Computed values

Q: What does hybrid DFT (HSE06) give for Ta on Cd's site in zinc-blende CdTe (F-43m) (net spin 1 μB at charge +2 and 2 μB at charge +1) (remark: such barriers missed their lab check, and real ones can be far lower)?
A: The classical capture barrier from the configuration-coordinate curves (electron capture at charge +2) is 0.57 eV, the Marcus capture barrier (electron capture at charge +2) is 0.61 eV, the classical capture barrier from the configuration-coordinate curves (hole capture at charge +1) is 0.07 eV and the Marcus capture barrier (hole capture at charge +1) is 0.06 eV.

Q: What does HISS give for La on Hf's site in HfSiO4 (I41/amd) (net spin 2 μB at charge +1 and 1 μB at charge 0) (remark: the carrier changes its orbital on the way; from an extrapolated curve; such barriers missed their lab check, and real ones can be far lower)?
A: The classical capture barrier from the configuration-coordinate curves (hole capture at charge 0) is 0.11 eV.

Q: What does DD-r2SCAN give for a missing germanium atom in argutite (germanium(IV) oxide) (total magnetic moment 2 μB for q = 0 and 1 μB for q = -1) (remark: the same atoms are lower as another defect; such barriers missed their lab check, and real ones can be far lower)?
A: The classical capture barrier from the configuration-coordinate curves (electron capture at charge 0) is 0.25 eV, the Marcus capture barrier (electron capture at charge 0) is 0.36 eV, the classical capture barrier from the configuration-coordinate curves (hole capture at charge -1) is 0.44 eV and the Marcus capture barrier (hole capture at charge -1) is 0.18 eV.

Task: estimate the DD-r2SCAN result for osmium incorporated on the titanium sublattice in antiferrodistortive strontium titanium trioxide (total magnetic moment 2 μB for q = 0 and 1 μB for q = -1) (remark: the carrier changes its orbital on the way; depends on the cell's size; may include a distortion of the host itself; such barriers missed their lab check, and real ones can be far lower).
Answer: classical capture barrier from the configuration-coordinate curves (electron capture at charge 0) 0.00 eV, Marcus capture barrier (electron capture at charge 0) 0.00 eV and Marcus capture barrier (hole capture at charge -1) 2.04 eV

Q: What does DFT (r2SCAN) give for Ir on Al's site in wurtzite AlN (P63mc) (net spin 2 μB at charge 0 and 3 μB at charge -1) (remark: from an extrapolated curve; such barriers missed their lab check, and real ones can be far lower)?
A: The classical capture barrier from the configuration-coordinate curves (hole capture at charge -1) is 1.14 eV.

Q: What does DFT (r2SCAN) give for oxygen incorporated on the nitrogen sublattice neighboring oxygen at an interstitial site in beta-trisilicon tetranitride (3-fold Si-coordinated N site, mean distance 1.74 Å, total magnetic moment 1 μB for q = -2 and 0 μB for q = -3) (remark: one charge is never the lowest (negative U); one vibration describes it poorly; such barriers missed their lab check, and real ones can be far lower)?
A: The classical capture barrier from the configuration-coordinate curves (electron capture at charge -2) is 0.38 eV, the Marcus capture barrier (electron capture at charge -2) is 0.10 eV and the Marcus capture barrier (hole capture at charge -3) is 0.85 eV.

Q: What does DD-r2SCAN give for nitrogen incorporated on the oxygen sublattice neighboring tin incorporated on the gallium sublattice in indium gallium zinc oxide (P2/m, #10) (cation-ordered structure, O site coordinated by 2 Ga + 2 Zn, average distance 2.03 Å, total magnetic moment 1 μB for q = +1 and 0 μB for q = 0, metastable configuration for q = 0) (remark: such barriers missed their lab check, and real ones can be far lower)?
A: The classical capture barrier from the configuration-coordinate curves (electron capture at charge +1) is 0.14 eV, the Marcus capture barrier (electron capture at charge +1) is 0.15 eV, the classical capture barrier from the configuration-coordinate curves (hole capture at charge 0) is 0.38 eV and the Marcus capture barrier (hole capture at charge 0) is 0.17 eV.

Q: What does DFT (r2SCAN) give for selenium incorporated on the oxygen sublattice in bixbyite diindium trioxide (total magnetic moment 1 μB for q = +1 and 0 μB for q = 0) (remark: one charge is never the lowest (negative U); the host also self-traps holes; from an extrapolated curve; such barriers missed their lab check, and real ones can be far lower)?
A: The classical capture barrier from the configuration-coordinate curves (hole capture at charge 0) is 0.00 eV.